First-principles data

At the r2SCAN level, GaAl3P3Sb (P3m1) shows a formation energy per atom of -0.49 eV per atom. According to r2SCAN, GaAlB2Sb4 (Amm2) has a theoretical density of 5.359 g cm⁻³, a mean distance to the closest neighbouring atom of 2.425 Å, a unit cell dimension a of 4.004 Å, a b-axis lattice constant of 8.006 Å, a unit-cell parameter c of 11.70 Å and a ⟨d⟩ from the Sb site to its 4 NNs of 2.484 Å. According to BEEF-vdW, ordered Mg0.5Cd0.5S0.5Se0.5 (Pmm2, No. 25) has a cell volume per atom of 26.7 Å^3/atom. At the HISS+SOC level, ordered Mg0.5Cd0.5Se (I-42d, No. 122) shows a calculated bandgap energy of 2.83 eV. At the HSE06 level, ZnBr3 (C2, No. 5) (remark: without LO-TO splitting) shows an ω_max(Γ) of 221 cm⁻¹. At the DD-r2SCANH+SOC level, CsKAg2ZrS4 (P2, No. 3) shows a calculated bandgap energy of 3.73 eV. According to r2SCAN, GaB2NAs2 (P3m1, No. 156) has a VRH shear modulus G of 117.5 GPa, a Young's modulus E in the Hill approximation of 277.8 GPa, a second-order elastic constant C11 of 326.2 GPa, a second-order elastic constant C12 of 59.93 GPa and a second-order elastic constant C13 of 45.45 GPa. According to r2SCAN, ZrNbGe2Sb2 (P4mm, No. 99) ((001)-plane biaxial strain: -2%) has a lowest zone-centre optic mode frequency (negative when imaginary) of 106.6 cm⁻¹. According to PET-OMAD-S (machine-learned potential), ordered MgSn0.5Si0.5N2 (I-42m, No. 121) (remark: without LO-TO splitting) has an ω_max(Γ) of 769 cm⁻¹. According to rVV10, ZrTiVS6 (P3m1, No. 156) (in the ZrTiSnS6 lattice) has a lowest zone-centre optic mode frequency (negative when imaginary) of -191.2 cm⁻¹. At the r2SCAN level, InAuO2 (P63/mmc, No. 194) shows a cell volume per atom of 14.7 Å^3/atom. At the PBEsol level, Al3PAsSb (P3m1, No. 156) shows a cell volume per atom of 24.1 Å^3/atom.